Cr3Rh5 in Amm2 | DFT (PBEsol) (remark: doubtful) | net magnetic moment μ 0.0 μB per atom
Ti2MoGe2Si4, film with its surfaces parallel to the (001) planes, about 13 Å thick (on the ordered crystal's own axes), with Sn for the outermost Si | HSEsol | net magnetic moment μ 0.2 μB per atom
LiMn3Pt4Sn4 in P-43m | r2SCAN+rVV10 | net magnetic moment μ 1.0 μB per atom
HfZrVS6 in P312, 2D slab, 1 layer | HISS (remark: doubtful: the cells may be in different spin or electronic states, so their differences needn't come from the stated change) | net magnetic moment μ 0.1 μB per atom